Computed values

crystal, system, theory, position of the slab's highest filled level on the vacuum scale prior to the reaction step [eV], lowest unoccupied eigenvalue of the slab prior to the step (E_vac = 0) [eV], change in the slab's outward dipole per supercell on going from the initial surface to the saddle point [e Å]
α-cristobalite SiO2(101) with 4.9 single silanols per nm², "reaction O-AlMe2* + Me2NNH2 → O-AlMe(NHNMe2)* + CH4 (co-reactant's ligand exchange; following O-H* + AlMe3 → O-AlMe2* + CH4; the grafted Al is bonded to one O and one OH of the surface), 1.63 nm² cell", r²SCAN+rVV10, -6.67, -1.56, 0.81